[PBEsol on rescaled r2SCAN geometries] tetragonal ruthenium dioxide (P4₂/mnm), chlorine trapped by the ruthenium vacancy, Cl next to 1 O (remark: not checked against measurements; run without spin, though r2SCAN would give the crystal moments): ZPE-uncorrected E_bind(Cl_i–vacancy) with attraction taken as positive = 3.23 eV, energy released when the vacancy captures an interstitial Cl atom (positive if exothermic, with r²SCAN zero-point correction) = 3.24 eV
[HSE06 on r2SCAN geometries] reduced-density amorphous InGaZnO₄ (ρ = 5.53 g cm⁻³), O atom (bonded to 1 In, 1 Ga and 1 Zn; 3.95 Å from the defect) at an O vacancy with one H 3.2 Å away (charge -1; as H on metal; the missing O was bonded to 3 In and 1 Ga; the metals nearest to the vacant site are Zn at 1.4 Å, In at 1.8 Å, In at 2.3 Å, Ga at 3.0 Å and Ga at 3.5 Å) (remark: such values missed their lab check; a learned potential made the glass; metals trap two of the electrons, and in HSE06 such forms are almost never as stable as charge +1; includes a lasting rearrangement of the glass): ¹⁷O C_Q = 4.85 MHz
[optB88-vdW on rev-vdW-DF2 geometries] bare (100) surface of MgO, ordered monolayer of the alcohol C12H26O (R-OH → RO* + H*, R = dodecyl, H* on a surface anion) (remark: not checked against measurements; a small difference, which magnifies errors; at one density or more, protons moved, so the layer isn't quite the equation's product): ΔE per added molecule (3.25 → 3.79 molecules/nm², ΔE < 0 favorable) = -2.1 eV, ΔE per added molecule (3.79 → 4.55 molecules/nm², ΔE < 0 favorable) = -2.8 eV
[r2SCAN+rVV10] α-cristobalite SiO₂(101) with a single-silanol density of 4.9 nm⁻², band of the Si-O stretch of OH bonded to Si (mixed with the motion of the slab's own bonds; the lower in wavenumber of 2 such; one mode per cell) at the reacting site before the step O-HfCl3* + N2H4 → O-HfCl2(NHNH2)* + HCl (earlier: HfCl4 binds at O-H and loses Cl as HCl), 1.6 nm² cell (remark: such values missed their lab check in r2SCAN+rVV10): ω_harm = 930 cm^-1, vibrational wavenumber in the harmonic approximation with hydrogen exchanged for deuterium = 908 cm^-1
[HSE06-D3(BJ)//r2SCAN+rVV10] clean Si(111)-(2×2) with adatoms, reaction In(CH3)3(g) → In(CH3)2* + CH3* (dissociative adsorption; In(CH3)2 goes to the Si rest atom and CH3 to the Si adatom) at an adatom and the nearest rest atom (bare Si and bare Si), 1.54 nm² cell (remark: r2SCAN+rVV10 missed its lab check on barriers): Ea (relative to the adsorbed state) = 0.04 eV, TS energy vs. separated reactants = -1.23 eV, barrier for the reverse reaction = 1.89 eV
[r2SCAN meta-GGA] Zn2SnO4 (P4122) with W on 6.25% of the Sn sites (7.7×10²⁰ cm⁻³), periodic array of neutral dopants, at the undoped r2SCAN lattice, no spin-orbit coupling (remark: not checked against measurements; dopant states pin the Fermi level, so the carrier count is an estimate): Fermi level position above the conduction band edge of the undoped host in the rigid-band approximation (RBA) at the same electron count = 0.914 eV, density of states at the Fermi energy for a rigid-band model of the pristine host with equal electron density = 1.4e+21 per eV per cm³
[LAK with a full core hole on r2SCAN geometries] a-InGaZnO (In:Ga:Zn = 5:1:6), O atom (neighbours Zn at 1.98 Å (which has 4 O), In at 2.03 Å (6 O), In at 2.06 Å (5 O)), defect-free, quenched sample 5, 1 eV broadening, energy scale calibrated to ZnO's measured peak (remark: not checked against measurements; a learned potential made the glass): X-ray absorption cross-section σ at O K-edge peak 1 of 4 = 0.54 Mb, absolute height of the 2nd of 4 peaks in the oxygen K-edge absorption spectrum = 1.05 Mb, O K-edge NEXAFS cross section at the 3rd of 4 maxima = 0.84 Mb, O K-edge NEXAFS peak height (absolute cross section, 4th of 4 peaks) = 0.45 Mb
[r2SCAN+rVV10] wurtzite-structure AlN containing 12.5 at.% indium and 12.5 at.% lanthanum relative to total cations, stress-free, one quasi-random Al36In6La6N48 cell, lowest unconstrained path found for polarization reversal in 48 formula units: VTS per cation = 24.69 Å3, axial ratio c/a of the saddle-point configuration = 1.643, theoretical VBM–CBM gap (at the transition state) = 2.43 eV
[PBEsol on rescaled r2SCAN geometries] cubic rhodium (Fm3̄m), isolated 1.21 nm thick (110) slab, 9 atomic layers, with 9.8 H atoms/nm² adsorbed in an ordered layer on the top face (remark: functionals differ widely on its moments): Fermi-level DOS normalized per conductor atom = 1.35 states/(eV atom)
[r2SCAN ΔSCF on r2SCAN+rVV10 geometries] hydroxylated wurtzite ZnO(0001), with 5.6 bridging OH per nm², C atom (in C5H7O2; bonded to 3 H and C; one of 2 alike) of reacted acetylacetone (enol) (split into C5H7O2 (on Zn) and H (on O)), coverage 0.92 per nm² (remark: not checked against measurements; the slab has an unscreened polarization field; other products may be lower): ΔBE(C 1s) relative to the C bonded to 3 H and C in gaseous acacH, average of 2 such atoms = -2.08 eV, initial-state part of the C 1s shift (relative to C bonded to 3 H and C in gaseous Hacac, a mean over 2 such atoms) = -0.77 eV, final-state (screening) part of the C 1s shift (relative to C bonded to 3 H and C in gaseous Hacac, a mean over 2 such atoms) = -1.31 eV
[r2SCAN+rVV10] substrate-free cubic CeO₂ film (Fm-3m fluorite phase, (110) orientation, 8 cation layers), at +2% biaxial strain, bare (remark: not checked against measurements): ECoN in cation layer 1 from the surface (mean of both sides) = 5.8, ECoN in cation layer 2 from the surface (mean of both sides) = 7.8, ECoN in cation layer 3 from the surface (mean of both sides) = 7.9, ECoN in cation layer 4 from the surface (mean of both sides) = 8.0
[transition-state theory with Eckart tunneling on r2SCAN-D4//ωB97X-D3(BJ)] gas-phase silylation Rh(EtCp)(cod) + SiH4 → Rh(SiH3)(cod) + EtCpH, EtCpH: 1-ethylcyclopentadiene, cod: 1,5-cyclooctadiene (remark: not checked against measurements; part of the path wasn't followed, so the barrier may be higher; a lower saddle may exist): log10 k at 100 °C (high-pressure limit, k in cm³ molecule⁻¹ s⁻¹) = -30.3, log10 k at 200 °C (high-pressure limit, k in cm³ molecule⁻¹ s⁻¹) = -26.4, log10 k at 300 °C (high-pressure limit, k in cm³ molecule⁻¹ s⁻¹) = -24.0, log10 k at 400 °C (high-pressure limit, k in cm³ molecule⁻¹ s⁻¹) = -22.3
[r2SCAN molecular dynamics] clean Cu(111), one impact of a neutral 25 eV Ar atom, incident along the normal, aimed at a point 0.1 Å from the highest Cu atom, on a line that passes 0.10 Å from Cu at the top and 1.36 Å from Cu 2.1 Å below the top, slab at 0 K, depths below the host's highest atom, negative above it (remark: one trajectory, not a mean): slab KE at t = 513.7 fs = 3.49 eV
[r2SCAN ΔSCF] monoclinic ZrO2 (P21/c), Hf on Zr's site next to N on O's site, charge -1, on the O site with 4 Zr at 2.15 to 2.27 Å, atom: N with 3 Zr at 2.12 to 2.19 Å, 1 Hf at 2.18 Å and 4 O at 2.60 to 2.72 Å, part of the defect (remark: such values missed their lab check): N 1s core-level binding energy shift relative to substitutional N on the O site in charge state -1 = 0.00 eV, initial-state contribution to the N 1s core-level shift relative to substitutional N on the O site in charge state -1 = -0.04 eV, final-state contribution to the N 1s core-level shift relative to N on the O site in charge state -1 = 0.04 eV
[harmonic transition-state theory on optB88-vdW//rev-vdW-DF2] reaction Si3H8* → SiH3SiH2* + SiH3* on Si-terminated MnP-type RhSi(011) (axes b < a < c) precovered with 10.1 F per nm², 1.58 nm² cell (remark: the same calculation in rev-vdW-DF2 missed its lab check on clean surfaces' barriers; the surface itself rearranges; the layer rearranges into a lower form than its reference; the layer has a lower arrangement that the search missed; counts from the reactant's rearranged layer; the top may be too high, as its layer is in a higher form than the reactant's; may include a further rebuilding of the surface; only an estimate, as no saddle converged): lg(k_fwd/s⁻¹) at 200 °C = -3.0, lg(k_fwd/s⁻¹) at 300 °C = -0.1, lg(k_fwd/s⁻¹) at 400 °C = 1.9
[r2SCAN with half a core hole] a-In-Zn-O (cation ratio In:Zn = 1:3), O atom (of those within 4 Å) whose 1s level changes most at an O vacancy (charge +2) (remark: such values missed their lab check; a learned potential made the glass; some sites include a lasting rearrangement of the glass): shift in the O K-edge absorption threshold from that of the same atom with no defect, average of the 8 sites with bonds to 2 indium and 2 zinc atoms = -0.18 eV, shift in the O K-edge absorption threshold from that of the same atom with no defect, average of the 14 sites with bonds to 1 indium and 3 zinc atoms = 0.06 eV, mean change in the O K-edge absorption threshold of each atom on introducing the defect, over the 8 O atoms bonded to 4 Zn = -0.31 eV, shift of the intensity-weighted mean energy of the oxygen K-edge absorption from the same atom's defect-free value, averaged across 34 sites = -0.12 eV, shift in the center of gravity of the O K-edge absorption spectrum relative to the same atom in the defect-free structure, lowest value among 34 sites = -1.16 eV, shift in the centre of gravity of the O K-edge absorption with respect to the same atom in the absence of the defect, maximum across 34 sites = 0.52 eV
[rev-vdW-DF2//r2SCAN+rVV10] β-Si₃N₄(0001) surface with 6.0 NH₂ groups and 6.0 NH groups per nm², etch step (*N)2(*NH)Si(OH) + HF(g) + H2O(g) → (*N)2SiF(OH)···*NH2 + H2O(g) (HF adding across the Si-N back bond (to *NH), with H2O as the proton's relay), 1.50 nm² cell (remark: r2SCAN+rVV10 missed its lab check on barriers; a better way to the gas may need less; a proton is already shared or passed in the adsorbed state): overall activation energy (maximum energy rise from any state to any later state, desorption included) = 1.97 eV
[DD-RSH-CAM] HZO (P1̄), Cr interstitial (Crᵢ), an ordered alloy: nearest-neighbour Cr–O distance, charge state -3 = 1.94 angstrom
[RPBE//rev-vdW-DF2] (CH₃)₃CNH₂* → CH₃C(CH₂)(CH₃)NH₂* + H* on Ir(111) precovered with 1.9 hfac nm⁻², 1.61 nm² cell, hfac: hexafluoroacetylacetonate (remark: any barrier to entering the layer is left out): Ea,app (from the gas-phase reactant) = 1.00 eV
[LC-ωPBE-D3(BJ)/SMD//B3LYP-D4] aqueous Si-O scission with H₃PO₄ as the etching species (SiF₃-OSi(OH)₃ cluster for SiO₂), 6 further explicit waters, etchant at 1 mol/L, associative path (remark: this method missed its lab check; a lower path may exist): Gibbs energy of activation at 25 °C taken as the largest increase from the reactants or any preceding minimum = 39.5 kJ/mol, log10 of the Eyring rate constant per bond (s⁻¹) at 25 °C and 1 M etchant = 5.9
[r2SCAN meta-GGA] cubic titanium nitride (Fm3̄m), decohesion at a (100) layer of iron atoms substituting for titanium, 2.79 Fe per nm² or 1 per 4 primitive cells of the plane, neutral cell, cut between atomic planes 2.12 Å apart, with Ti and N outermost on both sides: largest magnetic moment on any atom after rigid separation by 0.25 Å = 3.42 μ_B, largest magnetic moment on any atom after rigid separation by 0.38 Å = 3.42 μ_B, largest magnetic moment on any atom after rigid separation by 0.45 Å = 3.42 μ_B, largest magnetic moment on any atom after rigid separation by 0.65 Å = 3.41 μ_B, largest magnetic moment on any atom after rigid separation by 0.9 Å = 3.39 μ_B, largest magnetic moment on any atom after rigid separation by 1.4 Å = 3.38 μ_B
[HSE06 hybrid DFT] alpha-alumina (R3̄c), Cu-N pair (Cuᵢ–N_O), charge +1, spin 1/2, about C1 symmetry, nucleus: O with 4 Al at 1.92 to 2.09 Å and 1 Cu at 2.04 Å, 2.04 Å from the atom with the most spin, mean of 2 alike: oxygen-17 hyperfine interaction tensor eigenvalue closest to zero = -9.39 MHz, ¹⁷O HFC principal value Aii (second largest in magnitude) = -9.50 MHz, largest-magnitude principal value of the ¹⁷O hyperfine tensor = -27.9 MHz, core correction A1c to the ¹⁷O Fermi-contact hyperfine coupling = 4.26 MHz
[rev-vdW-DF2] the reaction MoO2Br2* → MoOBr2* + O* on Si-terminated Mo3Si(110) precovered with 7.4 Cl per nm², 1.35 nm² cell (remark: this method missed its lab check on clean surfaces' barriers; the saddle has no imaginary mode on a rigid slab; the layer rearranges into a higher form than its reference, and a lower one may exist): Ea,app (from the gas-phase reactant) = -0.68 eV
[r2SCAN with a full core hole] amorphous Ga2O3, O atom (neighbours Ga at 1.80 Å (which has 4 O), Ga at 1.83 Å (4 O), Ga at 1.92 Å (5 O)), defect-free, quenched sample 5, 1 eV broadening, energy scale calibrated to ZnO's measured peak (remark: not checked against measurements; a learned potential made the glass): X-ray absorption cross-section σ at O K-edge peak 1 of 4 = 1.12 Mb, absolute height of the 2nd of 4 peaks in the oxygen K-edge absorption spectrum = 0.87 Mb, O K-edge NEXAFS cross section at the 3rd of 4 maxima = 0.93 Mb, O K-edge NEXAFS peak height (absolute cross section, 4th of 4 peaks) = 0.47 Mb
[HSE06 on r2SCAN geometries] a-InGaZnO (In:Ga:Zn = 2:1:3), O atom (bonded to 2 In and 1 Zn; 2.99 Å from the defect) at an O vacancy holding one H (charge -1; as H on metal; the missing O was bonded to 3 In; nearest metals In at 2.1 Å, In at 2.6 Å, In at 2.6 Å, Ga at 2.6 Å and Ga at 3.1 Å) (remark: such values missed their lab check; a learned potential made the glass; the structure isn't a minimum in HSE06; it may ionize in a larger cell; metals trap two of the electrons, and in HSE06 such forms are almost never as stable as charge +1): ¹⁷O C_Q = 5.29 MHz
[r2SCAN+rVV10] bare 4H-SiC(11-20), surface Si atom (bonded to H and 3 C; level with the adsorbate-free surface's top heavy atom) beside reacted PH3 (split into PH2 (on C) and H (on Si)), coverage 0.93 per nm² (remark: other products may be lower): bond length d(Si-H) = 1.48 angstrom, shortest Si–C bond length = 1.82 angstrom, distance from Si to its farthest bonded C neighbor = 1.92 angstrom
[rev-vdW-DF2] SiHI₂ on Ru/Si-terminated RuSi(110) (CsCl type) with 12.3 O/nm² precoverage, 0.97 nm² cell (remark: the surface itself rearranges; the layer rearranges into a lower form than its reference; the search may have missed a lower arrangement of the layer; may include a further rebuilding of the surface): Bader charge on the adsorbate (net) = 0.16 e, ΔΦ_ads = 0.02 eV, highest adsorbate normal-mode frequency (harmonic approximation) = 2122 cm^-1
[ωB97X-D3(BJ)] saddle point of the gas-phase Co(CH₂CHCH₂)(CO)₃ + (CH₃)₃CNH₂ → Co((CH₃)₃CNH)(CO)₃ + CH₃CHCH₂ protolysis step, triplet path: absolute value of the imaginary frequency = 1552 cm^-1, Hirshfeld fragment charge (first reactant) = -0.01 e, sum of atomic spin populations over the first reactant = 1.90
[PBEsol ΔSCF on r2SCAN+rVV10 geometries] (0001) surface of ruthenium with every fcc hollow occupied by one hydrogen atom, C atom (bonded to 2 H, N and C) of intact adsorbed (3-aminopropyl)triethoxysilane, coverage 0.63 per nm² (remark: its lab check passed, but had no case like this; at best metastable, as a reacted form is lower): C 1s core-level binding energy relative to EF (calibrated against one experimental peak) = 285.54 eV
[HISS] wurtzite AlN (P63mc), C on N's site next to a vacancy of Al, net spin 0 μB at charge +2 and 1 μB at charge +1 (remark: it has rearranged away from the named sites; the same atoms are lower as another defect; one charge is never the lowest (negative U); an unsure charge correction; such barriers missed their lab check, and real ones can be far lower): activation barrier for capture of an electron at charge +2, Marcus model = 0.88 eV, hole capture barrier Eb (classical, CCD, initial charge state q = +1) = 1.56 eV, Marcus barrier for hole capture in charge state +1 = 0.74 eV
[LC-ωPBE-D3(BJ)/SMD//B3LYP-D4] OH⁻ attack on an In(OH)₂(H₂O)-AsH₂ cluster representing InAs with In–As bond rupture in aqueous medium, 6 further explicit waters, etchant at 1 mol/L, hydrolysis (remark: this method missed its lab check; includes the metal's uptake of water; the metal may hold too few waters): free energy of the pre-reaction complex with respect to the isolated reactants at 25 °C = -45.1 kJ/mol, G(TS1) − G(separated reactants) for In–As scission at 25 °C = 55.2 kJ/mol, Gibbs energy of the intermediate with respect to the separated reactants at 25 °C, broken-bond species with no new non-water group on the metal = 43.3 kJ/mol, relative Gibbs energy of TS2 (hydrogen transfer, 25 °C, separated reactants as zero) = 52.4 kJ/mol, Gibbs energy ΔG of the post-reactive complex relative to the reactants at infinite separation (25 °C) = -7.3 kJ/mol
[PBEsol ΔSCF on r2SCAN+rVV10 geometries] Si0.5Ge0.5(100)-(2×1), with one Cl on each dimer atom, surface Cl atom (bonded to Ge, and to Mg of the adsorbate; 0.2 Å below the adsorbate-free surface's top heavy atom) beside reacted MgCp2 (turned into C10H10ClMg (with Cl from the slab, on Cl and Si)), coverage 0.82 per nm² (remark: its lab check passed, but had no case like this; one random arrangement of the alloy; other products may be lower): binding energy Eb of the chlorine 2p3/2 level with respect to the vacuum level of the surface without adsorbates (calibrated to one measured line) = 204.61 eV